Simulation summary

HF2⁻ attack on the SiH(OH)-SiH2 Si-Si bond of the ring SiH(OH)(SiH2)5 in water (cluster model of amorphous Si), 3 additional explicit H₂O, etchant at 1 mol L⁻¹, associative reaction path by LC-ωPBE-D3(BJ)/SMD//B3LYP-D4 (remark: this method missed its lab check) → ΔG of the product complex vs. separated reactants (25 °C) -76.9 kJ/mol
wet-etch step in which water, helped by H3PO4, breaks the Si-Si bond of SiHF-Si on an edge of a ten-atom silicon cluster terminated by H (cluster model of the (100) Si face), 3 additional explicit H₂O, etchant at 1 mol L⁻¹, associative reaction path by ωB97M-V/C-PCM//B3LYP-D4 (remark: this method missed its lab check) → ΔG of the product complex vs. separated reactants (25 °C) -50.9 kJ/mol